Computed values

compound  case  functional  remark  thermodynamic transition level ε(+1/0) relative to the 4H-SiC valence band maximum [eV]  thermodynamic transition level ε(0/-1) relative to the 4H-SiC valence band maximum [eV]
Si vacancy with added 3 H near the interface of nitrided SiO2 on 4H-SiC(11-20)  interface 1, depth 2.2 Å on the 4H-SiC side  HISS  one site in one model; the same calculation in HSE06 missed its lab check  0.69  2.03